| compound | symmetry | system | theory | remark | result |
|---|---|---|---|---|---|
| Si2CN4 | Aea2, No. 41 | indium atom occupying a carbon lattice site (InC) | r2SCAN with HSE06 band edges | an unsure finite-size correction; the carriers may be the host's own; a charge may not be stable; the host's gap may be too narrow; this method missed its lab check | transition level above valence band (-2/-3) 4.60 eV; transition level below conduction band (-2/-3) 1.17 eV |
| MoS2 (2H, freestanding monolayer, 2% biaxial tension) with P in place of one S atom | - | - | r2SCAN+rVV10 | such values missed their lab check | transition level above valence band (+1/0) -0.29 eV; transition level below conduction band (+1/0) 1.58 eV; transition level relative to the vacuum level (+1/0) -6.30 eV; transition level above valence band (0/-1) 0.51 eV; transition level below conduction band (0/-1) 0.79 eV; transition level relative to the vacuum level (0/-1) -5.51 eV |
| InAl3P4 | P-43m | O on P's site, an ordered alloy | DD-RSH-CAM | this method missed its lab check | transition level above valence band (+1/-1) 1.53 eV; transition level below conduction band (+1/-1) 1.02 eV |
| ferroelectric NbLiO3 | - | erbium atom occupying a niobium lattice site (ErNb) | HSE | the host's gap is unsure; 4f levels left out | transition level above valence band (0/-2) 1.60 eV; transition level below conduction band (0/-2) 3.53 eV |
| As2Se3 | C2/m | interstitial Si | HSE | a lower state may be missing; this method missed its lab check | transition level above valence band (+2/0) 0.69 eV; transition level below conduction band (+2/0) 0.33 eV |
| ordered AlSb0.75As0.25 | P-43m, No. 215 | sulfur atom occupying an antimony lattice site (SSb), an ordered alloy | DD-RSH-CAM | spin-orbit coupling matters here, and is left out; a charge may not be stable; this method missed its lab check | transition level above valence band (+1/-1) 1.44 eV; transition level below conduction band (+1/-1) 0.03 eV |
| Ge4Se3S | P-1 | Sb on Se's site, an ordered alloy, on the 2i site with 3 Ge neighbours at a mean 2.57 Å | r2SCAN+rVV10 with HSE06 band edges | this method missed its lab check | transition level above valence band (0/-1) 0.21 eV; transition level below conduction band (0/-1) 1.25 eV |
| additional cobalt atom in the amorphous MgSiO3 matrix | - | mean over cells' lowest sites | HSE06 on r2SCAN geometries | not checked against measurements; a learned potential made the glass | transition level above valence band (+3/+2) 0.24 eV; transition level above valence band (+2/+1) 3.12 eV; transition level above valence band (+1/-1) 4.45 eV |
| HfZrO4 | P21 | Ca on Zr's site, an ordered alloy | HSE | the host's gap may be too narrow | transition level above valence band (0/-2) 1.10 eV; transition level below conduction band (0/-2) 4.64 eV |
| ordered Mg0.25Zn0.75Se | P-43m, No. 215 | antimony atom occupying a selenium lattice site (SbSe), an ordered alloy | HSE | the host's gap may be too narrow; not checked against measurements | transition level above valence band (+3/+1) 0.37 eV; transition level below conduction band (+3/+1) 2.27 eV; transition level above valence band (+1/0) 0.60 eV; transition level below conduction band (+1/0) 2.04 eV; transition level above valence band (0/-1) 1.31 eV; transition level below conduction band (0/-1) 1.33 eV |
| β-Si3N4 | - | pair made of a carbon atom occupying a silicon lattice site and the nitrogen vacancy (CSi–VN), on the N site with 3 Si neighbours at a mean 1.74 Å, net spin 0 μB at charge -1 and 1 μB at charge -2, in a metastable form at charge -1 | r²SCAN | this method missed its lab check | transition level above valence band (-1/-2) 3.15 eV; transition level below conduction band (-1/-2) 1.84 eV |
| zincblende GaAs | - | pair made of an oxygen atom occupying an arsenic lattice site and the gallium vacancy (OAs–VGa), net spin 1 μB at charge -1 and 0 μB at charge -2 | r²SCAN | this method missed its lab check | transition level above valence band (-1/-2) 0.35 eV; transition level below conduction band (-1/-2) 0.60 eV |
| monoclinic HfO2 | P2_1/c, No. 14 | pair made of a scandium atom occupying a hafnium lattice site and a copper interstitial defect (Sc_Hf–Cu_i), net spin 0 μB at charge 0 and 1 μB at charge -1, in a metastable form at charge 0 | HISS | one charge is never the lowest (negative U); this method missed its lab check | transition level above valence band (0/-1) 5.92 eV; transition level below conduction band (0/-1) 0.65 eV |
| A-La2O3 | - | platinum atom occupying a lanthanum lattice site (PtLa) | r2SCAN with HSE06 band edges | spin-orbit coupling matters here, and is left out; less sure for a partly filled d or f shell; r2SCAN misplaces the host's 4f levels; a charge may not be stable; an unsure finite-size correction; the carriers may be the host's own; the host's gap may be too narrow | transition level above valence band (+6/+5) 0.23 eV; transition level below conduction band (+6/+5) 5.05 eV |
| β-Ga2O3 | - | pair made of an aluminum atom occupying a gallium lattice site and the oxygen vacancy (AlGa–VO), on the O site with 3 Ga neighbours at a mean 1.91 Å and the Ga site with 6 O neighbours at a mean 2.00 Å, net spin 0 μB at charge +2 and 1 μB at charge +1, in a metastable form at charge +2 | HISS | one charge is never the lowest (negative U); the pair isn't bound at some charges; this method missed its lab check | transition level above valence band (+2/+1) 3.89 eV; transition level below conduction band (+2/+1) 1.50 eV |
| baddeleyite (ZrO2) | - | gold atom occupying a zirconium lattice site (AuZr), net spin 1 μB at charge -2 and 0 μB at charge -3, in a metastable form at charge -2 | HISS | it has rearranged away from the named sites; this method missed its lab check | transition level above valence band (-2/-3) 3.69 eV; transition level below conduction band (-2/-3) 2.45 eV |
| diamond cubic Si | Fd-3m, No. 227 | pair made of substitutional bismuth and a carbon interstitial defect (Bi_Si–C_i), net spin 1 μB at charge 0 and 0 μB at charge -1 | HISS | this method missed its lab check | transition level above valence band (0/-1) 1.07 eV; transition level below conduction band (0/-1) 0.35 eV |
| hexagonal GaN | - | pair made of a phosphorus atom occupying a nitrogen lattice site and the gallium vacancy (PN–VGa), net spin 1 μB at charge 0 and 0 μB at charge -1 | DD-r2SCAN | the same atoms are lower as another defect; it has rearranged away from the named sites | transition level above valence band (0/-1) 3.53 eV; transition level below conduction band (0/-1) 0.16 eV |
| alpha-Al2O3 | - | nitrogen atom occupying an oxygen lattice site (NO), net spin 0 μB at charge +1 and 1 μB at charge 0 | HISS | the spin is unsure; this method missed its lab check | transition level above valence band (+1/0) 1.73 eV; transition level below conduction band (+1/0) 7.71 eV |
| Al8SbAs7 | F-43m | interstitial W, an ordered alloy | DD-RSH-CAM | a lower state may be missing; spin-orbit coupling matters here, and is left out; less sure for a partly filled d or f shell; this method missed its lab check | transition level above valence band (+2/+1) 0.42 eV; transition level below conduction band (+2/+1) 1.36 eV; transition level above valence band (+1/0) 1.08 eV; transition level below conduction band (+1/0) 0.71 eV |
| cubic BAs | - | lead atom occupying a boron lattice site (PbB) | HSE | a less sure level; may be too deep; spin-orbit coupling matters here, and is left out; this method missed its lab check | transition level above valence band (+1/0) 1.65 eV; transition level below conduction band (+1/0) 0.18 eV |
| galena (PbS) | Fm-3m | Pt on Pb's site | DD-RSH-CAM | spin-orbit coupling matters here, and is left out; less sure for a partly filled d or f shell; this method missed its lab check | transition level above valence band (0/-2) 0.26 eV; transition level below conduction band (0/-2) 0.32 eV |
| 3C-SiC | - | magnesium atom occupying a silicon lattice site (MgSi), net spin 1 μB at charge -1 and 0 μB at charge -2 | r²SCAN | this method missed its lab check | transition level above valence band (-1/-2) 0.96 eV; transition level below conduction band (-1/-2) 0.77 eV |
| sinoite (Si2N2O) | - | pair made of an aluminum atom occupying a silicon lattice site and a boron atom occupying a silicon lattice site (AlSi–BSi), in its lowest form at each charge | HSE | its two charges lie on unlike sites or axes; not checked against measurements | transition level above valence band (+1/0) 0.06 eV; pressure coefficient of the transition level's height above the valence band (+1/0) 17 meV/GPa; pressure coefficient of the transition level's depth below the conduction band (+1/0) 41 meV/GPa |